Computed values

[r2SCAN] Sc2CoPt (space group Fm-3m) (remark: metallic, and in good metals electrons carry most of the heat): B/G = 1.96, vl = 5.02 km/s, sound velocity vT (shear mode) = 2.77 km/s, mean sound velocity vm = 3.08 km/s, ΘD = 358 K, glass limit of κ_lat = 0.89 W/mK
[r2SCAN] YbAuIn2 (space group Cmcm) (remark: metallic, and in good metals electrons carry most of the heat): B/G = 2.03, vl = 3.31 km/s, sound velocity vT (shear mode) = 1.80 km/s, mean sound velocity vm = 2.01 km/s, ΘD = 210 K, glass limit of κ_lat = 0.47 W/mK
[r2SCAN] SrCaYRuO6 (space group Pc): B/G = 2.07, vl = 6.90 km/s, sound velocity vT (shear mode) = 3.74 km/s, mean sound velocity vm = 4.17 km/s, ΘD = 525 K, glass limit of κ_lat = 1.4 W/mK
[r2SCAN] V9Mo2 (space group C2/m) (remark: metallic, and in good metals electrons carry most of the heat): B/G = 5.03, vl = 5.88 km/s, sound velocity vT (shear mode) = 2.33 km/s, mean sound velocity vm = 2.64 km/s, ΘD = 329 K, glass limit of κ_lat = 1.0 W/mK
[r2SCAN] MgNi2Zn2 (space group P4/mbm) (remark: metallic, and in good metals electrons carry most of the heat): B/G = 2.36, vl = 5.35 km/s, sound velocity vT (shear mode) = 2.78 km/s, mean sound velocity vm = 3.11 km/s, ΘD = 393 K, glass limit of κ_lat = 1.1 W/mK
[r2SCAN] VW4Mo (space group P-3m1) (remark: metallic, and in good metals electrons carry most of the heat): B/G = 2.13, vl = 5.49 km/s, sound velocity vT (shear mode) = 2.95 km/s, mean sound velocity vm = 3.29 km/s, ΘD = 394 K, glass limit of κ_lat = 1.0 W/mK
[r2SCAN+rVV10] C20H20CoN2O8 (space group P-1): B/G = 2.36, vl = 4.62 km/s, sound velocity vT (shear mode) = 2.40 km/s, mean sound velocity vm = 2.69 km/s, ΘD = 390 K, glass limit of κ_lat = 1.2 W/mK
[r2SCAN] Ti5CuSb3 (space group P6_3/mcm) (remark: metallic, and in good metals electrons carry most of the heat): B/G = 1.69, vl = 5.71 km/s, sound velocity vT (shear mode) = 3.29 km/s, mean sound velocity vm = 3.65 km/s, ΘD = 419 K, glass limit of κ_lat = 1.0 W/mK
[r2SCAN] ZrNiSi2 (space group Cmcm) (remark: metallic, and in good metals electrons carry most of the heat): B/G = 2.12, vl = 6.84 km/s, sound velocity vT (shear mode) = 3.68 km/s, mean sound velocity vm = 4.11 km/s, ΘD = 501 K, glass limit of κ_lat = 1.3 W/mK
[r2SCAN] PdCu3Au (space group C2/c) (remark: metallic, and in good metals electrons carry most of the heat): B/G = 3.71, vl = 4.29 km/s, sound velocity vT (shear mode) = 1.91 km/s, mean sound velocity vm = 2.16 km/s, ΘD = 270 K, glass limit of κ_lat = 0.80 W/mK
[r2SCAN] NiAuBi (space group F-43m) (remark: metallic, and in good metals electrons carry most of the heat): B/G = 4.64, vl = 3.25 km/s, sound velocity vT (shear mode) = 1.33 km/s, mean sound velocity vm = 1.51 km/s, ΘD = 166 K, glass limit of κ_lat = 0.45 W/mK
[r2SCAN+rVV10] Pb7SnTe8 (space group Fm-3m): B/G = 1.61, vl = 3.22 km/s, sound velocity vT (shear mode) = 1.88 km/s, mean sound velocity vm = 2.08 km/s, ΘD = 192 K, glass limit of κ_lat = 0.37 W/mK